Simulation summary

At the r2SCAN ΔSCF on r2SCAN+rVV10 geometries level, a Cl atom (in Cl4Ta; bonded to Ta, and to Hf of the surface) of the adsorbed product of the step O-H* + TaCl5 → O-TaCl4* + HCl on amorphous HfO2 with 6.7 OH per nm² (coverage 0.84 per nm²) (remark: not checked against measurements; one small patch, and a learned potential made the glass; the product may have lower forms) shows a Cl 2p3/2 BE shift from the 5-atom average of Cl bonded to Ta in gas-phase TaCl5 of -2.61 eV, an initial-state contribution to the Cl 2p3/2 core-level shift relative to Cl bonded to Ta in gaseous TaCl5, a mean over 5 such atoms of -1.66 eV and a final-state component of the Cl 2p3/2 core-level shift (CLS) vs. Cl bonded to Ta in gas-phase TaCl5, mean of 5 such atoms of -0.95 eV.